compound & space group & system & functional & remark & result \\
\hline
RhAl & Pm-3m, no. 221 & gallium replacing rhodium (Ga_Rh) & RPBE on r2SCAN geometries & not checked against measurements & heat of solution of gallium (references: bulk Ga and bulk Rh) 3.13 eV \\
GaN & - & magnesium-sulfur pair (Mg_Ga–S_N), charge state 0 & DFT (r2SCAN) & such values missed their lab check & initial-state N 1s core-level binding-energy shift relative to the perfect crystal, averaged over 3 atoms 2.4 Å from the defect center -0.85 eV; initial-state shift in N 1s core-electron binding energy (ΔCEBE) from its perfect-crystal value, for a single atom 3.9 Å from the defect center 0.08 eV \\
amorphous Si3N4 surface terminated with 4.3 NH2 and 4.3 NH per nm² & - & etch step (*N)3Si(NH2) + HF(g) + NH3(g) → (*N)2SiF(NH2) + *NH + NH3(g) (HF breaking the Si-N back bond, with NH3 as the proton's relay), at the silicon atom originally bound to nitrogen at 1.73, 1.73, 1.79 and 1.79 Å, with the 1.79 Å bond being cleaved, 1.16 nm² slab model & r2SCAN+rVV10 & one patch of a glass that a learned potential made; one site of one small amorphous model; other bonds change too; the saddle covers only a later part of the step; the surface is metastable, as it has a lower form & ZPE(TS) − ZPE(adsorbed reactant) 0.01 eV; ΔZPE (separated reactants → TS) 0.17 eV \\
hydroxylated α-cristobalite SiO2(101) (single silanols, 4.9 OH/nm²) & - & band of the C-C stretch of CH bonded to two C and Ru (the lower in wavenumber of 2 such; one mode per cell) at the reacting site before the step O-Ru(C5H5)(CO)2* + H2O → O-Ru(OH)(CO)2* + CpH (earlier: RuCpEt(CO)2 binds at O-H and loses Et as C2H6), cell area 1.6 nm² & DFT (PBEsol) & such values missed their lab check in r2SCAN+rVV10 & harmonic vibrational frequency 1115 cm^-1 \\
reaction Mo(N(CH3)2)4(g) + 4 BH3(g) → Mo(s) + 4 BH2N(CH3)2(g) + 2 H2(g) & - & - & ωB97M-V with measured sublimation enthalpies & this method missed its lab check & ΔH_rxn(298 K) -8.94 eV \\
the gas-phase ligand exchange Hf(N(CH3)2)4 + SiCl4 → Hf(N(CH3)2)3Cl + SiCl3N(CH3)2 & - & - & ωB97M-V//ωB97X-D3(BJ) & - & Eckart tunnelling factor κ at 100 °C for the highest TS 1; Eckart tunnelling factor κ at 200 °C for the highest TS 1; Eckart tunnelling factor κ at 300 °C for the highest TS 1; Eckart tunnelling factor κ at 400 °C for the highest TS 1 \\
mixed H/I-terminated Si(110), made from the one-H-per-top-Si-atom surface by replacing 2.4 H per nm² with I & - & 1.25 nm² surface cell & r2SCAN+rVV10 & - & number of severed backbonds in the slab cell 0 \\
amorphous Ga-Zn oxide (Ga:Zn = 1:2) & - & O atom (neighbours Ga at 1.93 Å (which has 3 O), Zn at 2.02 Å (4 O), Zn at 2.02 Å (4 O), Zn at 2.04 Å (4 O); 2.87 Å from the defect) at an O vacancy holding one H (charge 0; as H on metal; the missing O was bonded to 2 Ga and 1 Zn; nearest metals Zn at 1.7 Å, Ga at 2.1 Å, Ga at 2.1 Å, Ga at 3.4 Å and Zn at 3.4 Å) & LAK on r2SCAN geometries & not checked against measurements; a learned potential made the glass; it may ionize in a larger cell; this form is never the stable one in HSE06 & ¹⁷O isotropic hyperfine coupling constant -81.0 MHz; ¹⁷O hyperfine principal value (smallest in magnitude) -70.0 MHz; ¹⁷O hyperfine tensor eigenvalue of second-largest magnitude -70.0 MHz; ¹⁷O hyperfine principal value (largest in magnitude) -103 MHz \\
bare (010) β-Ga2O3 & - & surface Ga atom (bonded to 4 O, and to Cl of the adsorbate; 0.3 Å below the adsorbate-free surface's top heavy atom) beside intact adsorbed MoO2Cl2, at a coverage of 0.73/nm² & r2SCAN ΔSCF on r2SCAN+rVV10 geometries & its lab check passed, but had no case like this; the surface is metastable, as it has a lower form; at best metastable, as a reacted form is lower & Ga 2p3/2 relative binding energy (substrate line set to zero) -0.02 eV; initial-state contribution to the substrate-referenced gallium 2p3/2 binding-energy shift 0.06 eV; final-state (screening) contribution to the Ga 2p3/2 binding energy shift from the substrate line -0.08 eV \\
Ga3AlP4 & P-43m & Mo on Al's site, an ordered alloy, with the pure elements as reservoirs & hybrid DFT (HSE06) & a hybrid suits this metal reservoir poorly; not checked against measurements & midgap formation energy 2.91 eV; energetically most favorable charge state, Fermi level halfway between VBM and CBM 0.00 e; charge-state +1 formation energy (EF at the VB maximum) 1.87 eV; charge-state 0 formation energy (EF at the VB maximum) 2.91 eV; charge-state -1 formation energy (EF at the VB maximum) 4.50 eV \\
reaction H3PO4 + W(O)2(OH)(NHW(O)2(OH)) → W(O)2(OH)(OP(O)(OH)2) + W(O)2(OH)(NH2) in aqueous solution & - & in pure water, 1 M undissociated molecules, continuum solvation only & PBE0-D3(BJ)/SMD//B3LYP-D4 & checked against only a few measurements & ΔG of reaction (25 °C) -36.9 kJ/mol \\
SiBCN glass (H atomic fraction 8%, model stoichiometry Si28B24N54C8H10) & - & one NO molecule, at one cell's bottleneck, in a ring of 5 Si, 2 B and 7 N atoms, centred 1.27 Å from the nearest atom of the undisturbed glass, closest contact N to H 2.08 Å & transition-state theory on r2SCAN+rVV10 & not checked against measurements; the glass is a bond-switching model; the search can miss sites where the gas takes an electron or reacts; may hold only below about 10^4 Pa; for the intact gas, which may also react with the glass; uncertain by an order of magnitude or more; a real film may be far more permeable & decimal logarithm of the permeability P (mol m⁻¹ s⁻¹ Pa⁻¹) of that simulation cell in the dilute-gas limit at 25 °C -29.0 \\